Computed values

With PBEsol, we obtain for Li2BiNbSe6 (P4/m) (at a pressure of 0.5 GPa) a density of states within about 0.2 eV of the Fermi level of 0.353 states/eV per atom.
With PBEsol, we obtain for Pt2Ni2GeSi3 (Pm) (under biaxial strain of +1.6% in the (001) plane) a density of states within about 0.2 eV of the Fermi level of 0.320 states/eV per atom, an energy relative to the unstrained cell of 5.888 meV/atom and a mean in-plane stress, positive in tension of 4.313 GPa.
Calculations on VAg3 (Pm-3m) with PBE yield a density of states within about 0.2 eV of the Fermi level of 0.681 states/eV per atom, a mean Fermi velocity of 3.395 10⁵ m/s, a spin polarisation near the Fermi level of 33.91 % and a largest spin moment on one atom of 2.653 μB.
Calculations on Sb3GaPAs3 (Pmm2) with PBE yield a density of states within about 0.2 eV of the Fermi level of 0.226 states/eV per atom.